Calculated properties

DFT (r2SCAN) gives cleavage along a (111) plane doped with W at Cu sites in Cu in Fm-3m, no. 225 (4.52 W atoms/nm² (1 per 4 primitive surface cells), charge-neutral supercell, cleaved between atomic layers 2.06 Å apart) (remark: not checked against measurements) a change in unrelaxed cleavage energy per W atom with respect to the pristine crystal of 0.35 eV, a critical cleavage stress σc for rigid separation of 24.5 GPa and a relative change in cohesive strength (peak traction) vs. the pure crystal of 10.3 %.